A nanosheet of monoclinic MoSTe in Cm, no. 8 (2 ML) was studied in DFT-LDA, where its ionization potential (IP) equals 5.1 eV. Within PBE0@PBE, the (11-20) surface of Cd2SSe in P3m1 (8.4 Å film) is found to have an ionization potential (IP) of 7.0 eV. Within HSE06@PBE, a nanosheet of beta-GaS in P63/mmc, no. 194 (2 ML) is found to have an ionization potential (IP) of 6.4 eV. Measurements on GaS (P63/mmc) find an ionisation energy of 6.5 eV. Within GGA-PBEsol, a (11-20)-oriented surface of rhombohedral CaMgS2 (calcium magnesium sulfide) in R-3m, no. 166 (5.7-Å-thick slab) is found to have an ionization potential (IP) of 4.3 eV. Within PBE0@PBE, a (100)-oriented surface of orthorhombic AlGa2P3 (aluminum gallium phosphide) in Cmc21, no. 36 (11.6-Å-thick slab) is found to have an ionization potential (IP) of 6.3 eV. Within r2SCAN meta-GGA, the β-Si3N4(0001) surface (5.9-Å-thick slab) is found to have an ionization potential (IP) of 6.4 eV. Within GGA-PBE, a (11-20)-oriented surface of hexagonal ZnTe (zinc telluride) in P6422, no. 181 (7.8-Å-thick slab) is found to have an ionization potential (IP) of 4.4 eV. Experiment gives ZnTe (phase not stated) an ionisation energy of 5.76 eV (photothreshold). the cubic Cu4OS(110) surface in P-43m, no. 215 (6.4-Å-thick slab) was studied in PBE+U+D3(BJ), where its ionization potential (IP) equals 5.1 eV. the orthorhombic GeSiO4(110) surface in C2221, no. 20 (5.1-Å-thick slab) was studied in PBE+D3, where its ionization potential (IP) equals 8.4 eV. Within GGA-PBEsol, the orthorhombic Cd3SSeTe(100) surface in Imm2, no. 44 (8.9-Å-thick slab) is found to have an ionization potential (IP) of 5.5 eV. the rhombohedral Li5NCl2(11-20) surface in R-3m, no. 166 (9.0-Å-thick slab) was studied in GGA-PBEsol, where its ionization potential (IP) equals 3.6 eV. Within DFT-LDA, the (11-20) surface of CaBe2As2 in P-3m1 (5.7 Å film) is found to have an ionization potential (IP) of 4.4 eV. Within GGA-PBEsol, the rutile GeO2(100) surface (8.9-Å-thick slab) is found to have an ionization potential (IP) of 8.4 eV. the alpha-quartz SiO2(0001) surface in P3121, no. 152 (9.2-Å-thick slab) was studied in GGA-PBEsol, where its ionization potential (IP) equals 8.4 eV. In experiments on SiO2 (amorphous), the ionisation energy is 9.4 eV. Within GGA-PBE, the orthorhombic Rb4PCl(100) surface in Pmn21, no. 31 (8.0-Å-thick slab) is found to have an ionization potential (IP) of 0.8 eV. Within HSE06@PBE, the (10-10) surface of 4H-ZnSe in P63mc (10.4 Å film) is found to have an ionization potential (IP) of 6.2 eV. In the lab, ZnSe (phase not stated) shows an ionisation energy of 6.82 eV (photothreshold). A nanosheet of monoclinic In4TeSeS2 in Pm, no. 6 (1-layer slab) was studied in HSE06@PBE (remark: doubtful), where its ionization potential (IP) equals 6.0 eV. Within PBE+D3, a sheet of Hg2GeO4 in Fddd (1 layer) is found to have an ionization potential (IP) of 6.8 eV. The (11-20) surface of MgSiN2 in R-3m (5.7 Å film) was studied in r2SCAN meta-GGA, where its ionization potential (IP) equals 4.8 eV. Within r2SCAN meta-GGA, the (111) surface of cubic BaCl2 in Fm-3m (17.1 Å film) is found to have an ionization potential (IP) of 7.4 eV. A (10-10)-oriented surface of hexagonal RbZnBr3 (rubidium zinc bromide) in P63/mmc, no. 194 (6.4-Å-thick slab) was studied in GGA-PBEsol, where its ionization potential (IP) equals 5.6 eV. Within PBE0@PBE, the (110) surface of 3C-SiC in F-43m (6.2 Å film, hydrogen-capped) is found to have an ionization potential (IP) of 6.2 eV. Within HSE06@PBE, the (11-20) surface of Al2PAs in R3m (11.8 Å film) is found to have an ionization potential (IP) of 5.9 eV. Within DFT-LDA, N substituting for O in a sheet of Tl2O (thallium oxide) (1 of 12 replaced) is found to have an ionization potential (IP) of 4.7 eV.